DFT results

* monoclinic Si2CGe (010) surface in #8, 6.9 Å film: PBEsol surface energy 0.8 J/m²
* orthorhombic AlRhCo2 (110) surface in #47, 4.2 Å film: LDA (remark: doubtful: it includes the strain energy of another functional's geometry) surface energy 2.3 J/m²
* rutile SnO2 in P42/mnm, (100) surface, 12.0 Å film: PW91 surface energy 1.1 J/m²
* hexagonal TaSi (0001) surface in #194, 14.8 Å film: PET-OMat-S (machine-learned potential) surface energy 1.3 J/m²
* FeB-type TiSi (100) surface, 13.1 Å film: MACE-MPA-0 (machine-learned potential) surface energy 2.3 J/m²
* tetragonal BaLaGaO4 (100) surface in #107, 4.0 Å film: CHGNet 0.3.0 (machine-learned potential) surface energy 0.6 J/m²
* SrCdSnH2 in P3m1, (11-20) surface, 11.9 Å film: PET-OMat-S (machine-learned potential) surface energy 0.4 J/m²
* orthorhombic HgZn4Se4Te (100) surface in #44, 6.3 Å film: PBE surface energy 0.3 J/m²